DFT results

Compound  Symmetry  Method  Remark  Energy of mixing from GaAl2P3 and InAl2P3 in the P3m1 structure [meV/atom]
InGaAl₄P₆  P3m1, no. 156  PET-OMat-S+D3(BJ) (machine-learned potential)  doubtful: the cell and its end members may not have kept one structure  3.743